Calculations on Lu5Tc2O12 [#12] with r2SCAN shifted to the HSE06 gap yield a refractive index at long wavelengths of 2.33, an electronic permittivity of 5.41, a refractive index at 589 nm of 2.04, a birefringence at long wavelengths of 0.310, a birefringence at 589 nm of 0.667 and an onset of direct absorption at 1 per μm of 1.65 eV.
With r2SCAN meta-GGA, we obtain for Ba4Cu3In [Pmm2] a density of 5.17 g/cm³.
With r2SCAN meta-GGA, we obtain for CuAu5In2 [#55] a states at the Fermi level of 0.28 per eV per atom.
With r2SCAN+rVV10 shifted to the HSE06 gap, we obtain for C9H16O [#144] an onset of direct absorption at 1 per μm of 7.17 eV, a calculated onset above band gap of 0.02 eV, an onset of direct absorption at 10 per μm of 8.18 eV, a direct absorption at 589 nm of 0.00 per μm and an efficiency of an ideal solar cell 0.5 μm thick by direct absorption of 0.0 %.
With r2SCAN+rVV10, we obtain for K2USnSe4 [#10] an energy of formation of -1.32 eV/atom.
Calculations on Cs4Rb3NaH8 [#166] with r2SCAN+rVV10 yield an electron mass (in the ab plane) of 0.46 m_e and an electron mass (along c) of 0.57 m_e.
With r2SCAN meta-GGA, we obtain for NaAcF4 [#123] a nearest neighbours (Ac–F) of 2.50 Å and a nearest neighbours (Na–F) of 2.52 Å.
Calculations on LaCu2SnN [#63] with r2SCAN meta-GGA yield a states at the Fermi level of 0.26 per eV per atom.
With r2SCAN+rVV10, we obtain for Mg2Cd3TeS4 [I-4m2] a mean electron mass of 0.20 m_e.
Calculations on Zr2Al3 [#83] with r2SCAN meta-GGA yield an electrons per atom (filled shells, Zr 4d) of 3.3, a band centre from the Fermi level (filled shells, Zr 4d) of -1.84 eV, an electrons per atom (filled shells, Al 3p) of 2.1 and a band centre from the Fermi level (filled shells, Al 3p) of -2.91 eV.
Calculations on CaAuGaAl [#36] with r2SCAN meta-GGA yield a width of hyperbolic range of 0.00 eV and a mean interband ε2 from 800 to 2500 nm of 25.
With r2SCAN meta-GGA, we obtain for Sr8InSn2 [#12] a resistivity times mean free path along worst axis of 129 ×10⁻¹⁶ Ω m² and a spin polarisation of current of 44 %.
With r2SCAN + SOC, we obtain for C13H18N2O5 [#4] a valence spin splitting of 0.00 meV and a conduction spin splitting of 0.00 meV.
With r2SCAN meta-GGA, we obtain for EuZn2Ge2 [P4/nmm] an electrons per atom (filled shells, Eu 5d) of 1.9, a band centre from the Fermi level (filled shells, Eu 5d) of -3.83 eV, an electrons per atom (filled shells, Eu 4f) of 6.9, a band centre from the Fermi level (filled shells, Eu 4f) of -0.41 eV, an electrons per atom (filled shells, Zn 3d) of 9.9 and a band centre from the Fermi level (filled shells, Zn 3d) of -7.94 eV.
With r2SCAN + SOC, we obtain for Ba2HfTiO6 [#99] a valence spin splitting of 0.00 meV and a conduction spin splitting of 0.00 meV.
With r2SCAN+rVV10, we obtain for Rb2Sr2NpS6 [C2/m] a hole mass (along b) of 1.7 m_e, a hole mass (normal to the bc plane) of 2.4 m_e and a hole mass (along c) of 5.8 m_e.
With r2SCAN meta-GGA, we obtain for Ta2NbW3Mo6 [#71] a field gradient Vzz (Ta) of -0.27 ×10²¹ V/m², a field gradient's asymmetry (Ta) of 0.07, a quadrupole coupling size (Ta) of 20.9 MHz, a highest NQR line (Ta) of 4.48 MHz, a field gradient Vzz (Nb) of 0.26 ×10²¹ V/m² and a field gradient's asymmetry (Nb) of 0.02.
Calculations on HfIr6Si4 [#187] with r2SCAN meta-GGA yield a bulk modulus of 276 GPa.
Calculations on Hf3Co2Ir [#65] with r2SCAN meta-GGA yield a calculated band gap of 0.00 eV.
Calculations on VW4Cr [#123] with r2SCAN meta-GGA yield a states at Fermi level with spin-orbit coupling of 0.43 per eV per atom and a cohesive energy with spin-orbit coupling of 6.40 eV/atom.
Calculations on NaGaUCl6 [#163] with r2SCAN+U yield a field gradient Vzz (Na) of 0.10 ×10²¹ V/m², a field gradient's asymmetry (Na) of 0.00, a quadrupole coupling size (Na) of 0.251 MHz, a highest NQR line (Na) of 0.126 MHz, a field gradient Vzz (Ga) of 0.13 ×10²¹ V/m² and a field gradient's asymmetry (Ga) of 0.00.
Calculations on CuNiCr4Se8 [#216] with r2SCAN meta-GGA yield a net moment of 0.67 μB/atom.
Calculations on PtVSe5 [#63] with r2SCAN+rVV10 yield a nearest neighbours (Pt–Se) of 2.49 Å and a nearest neighbours (V–Se) of 2.52 Å.
With r2SCAN+rVV10, we obtain for Ca3P2 [Ia-3] an energy above hull of 29 meV/atom, a cohesive energy of 4.05 eV/atom and a density of 2.03 g/cm³. In experiments on Ca3P2 (trigonal, R3m), the density is 2.51 g/cm³.